r²SCAN+rVV10 run on α-cristobalite SiO2(101) surface with 4.9 single silanol groups/nm², reaction O-SiH3* + MeNH2 → O-SiH2(NHMe)* + H2 (co-reactant's ligand exchange; following O-H* + SiH3(NiPr2) → O-SiH3* + HNiPr2; the grafted Si is bonded to one O of the surface), 1.63 nm² supercell finished: saddle-point distance R(Si···N) of the bond formed in the reaction = 1.86 Å, saddle-point distance R(H···O) of the bond formed in the reaction = 1.70 Å, dTS(H-H) for the new bond = 0.94 Å, saddle-point distance R(N···H) of the bond broken in the reaction = 1.05 Å, saddle-point distance R(O···H) of the bond broken in the reaction = 1.29 Å, saddle-point distance R(Si···H) of the bond broken in the reaction = 1.88 Å